First-principles data

- Ba₂NiRuSi₂ (P4̄m2, tetragonal): r²SCAN+rVV10 Ni NQCC (absolute value) 2.69 MHz, highest ν_NQR(Ni) 1.34 MHz, zz component of the Si electric-field-gradient tensor in its principal axis system -1.73 ×10²¹ V/m², (V_xx − V_yy)/V_zz at the Si site 0.73
- IrF₃ (R3̄c, rhombohedral), Cl dopant on a F site, growth conditions most conducive to defect formation: r²SCAN with HSE06 band edges defect formation energy of the 0 charge state for E_F at the valence band edge 0.70 eV
- Y₃Mg₃Ag₂Au (P6̄2m, hexagonal), Mössbauer signal from 197Au nuclei: r²SCAN electric quadrupole splitting at the gold nucleus 0.28 mm/s, zz component of the Au electric-field-gradient tensor in its principal axis system 2.68 ×10²¹ V/m², (V_xx − V_yy)/V_zz at the Au site 0.00
- Fe4Pd3Pt (Pmma): r²SCAN zz component of the Pt electric-field-gradient tensor in its principal axis system 2.88 ×10²¹ V/m², (V_xx − V_yy)/V_zz at the Pt site 0.55
- TiF4 (Pnma), Nb on Ti's site, site 4c at 0.07 0.25 0.14, in the growth that favours it most: r²SCAN+rVV10 with HSE06 band edges (remark: further charges may be stable) midgap formation energy -1.71 eV
- orthorhombic LaTaO₄, Ti dopant on a Ta site, growth conditions most conducive to defect formation: r²SCAN with HSE06 band edges (remark: further charges may be stable; The perfect crystal gains by a distortion that a defect or a carrier set off in another calculation, so it is probably unstable at 0 K, and these numbers are for the undistorted form) defect formation energy of the +2 charge state for E_F at the valence band edge -0.60 eV, defect formation energy of the +1 charge state for E_F at the valence band edge 0.20 eV
- non-crystalline TiO₂, Ni dopant on a Ti site: HSE (remark: this method missed its lab check; a learned potential made the glass; only 2 of 6 sites gave a value) SD of vertical charge transition level from E_VBM across defect sites (q: -1 → 0) 0.12 eV
- WO₂ (I4₁md, tetragonal): r²SCAN net spin moment 0.00 μ_B/atom
- SrAu₂Ga₅ (C2/m, monoclinic): r²SCAN Au NQCC (absolute value) 144 MHz, highest ν_NQR(Au) 72.6 MHz
- NbMnGaC (P3̄m1, trigonal): r²SCAN+SOC anisotropy constant K 0.41 MJ/m³, E_MCA 0.13 meV per magnetic atom, anisotropy field 1.8 T, hardness parameter κ 1.28, theoretical maximum energy product 62 kJ/m³
- Zn(0001)/Al-ended Ti₃AlC₂(0001): r²SCAN+rVV10 work of adhesion W_ad (at most 2γ_metal) 1.32 J/m2
- NaZnPO4 (P21/c), Mn on Zn's site, in the growth that favours it most: r²SCAN with HSE06 band edges defect formation energy of the 0 charge state for E_F at the valence band edge 0.22 eV
- Ba₆IrPd₂ (Pnnm, orthorhombic), Mössbauer signal from 193Ir nuclei: r²SCAN chemical isomer shift of Ir relative to iridium metal 3.12 mm/s, electric quadrupole splitting at the iridium nucleus 0.71 mm/s, zz component of the Ir electric-field-gradient tensor in its principal axis system 4.58 ×10²¹ V/m², (V_xx − V_yy)/V_zz at the Ir site 0.24
- Cs₂AgMgF₆ (P4/mmm, tetragonal): r²SCAN shifted to the HSE06 gap direct absorption coefficient at 589 nm 35 per μm
- BaNiAtO₆ (C2, monoclinic): r²SCAN+U rms displacement u_rms of Ba along [100] at T = 298 K 0.102 Å, rms vibrational amplitude of Ba in the b direction at 298 K 0.108 Å, rms displacement of Ba along c at 298 K 0.079 Å, rms displacement u_rms of Ni along [100] at T = 298 K 0.074 Å, rms vibrational amplitude of Ni in the b direction at 298 K 0.068 Å, rms displacement of Ni along c at 298 K 0.089 Å
- Fe₂Rh₅Ga (Pbam, orthorhombic): r²SCAN+SOC anisotropy constant K 0.90 MJ/m³, E_MCA 0.31 meV per magnetic atom, anisotropy field 2.2 T, hardness parameter κ 1.03, theoretical maximum energy product 213 kJ/m³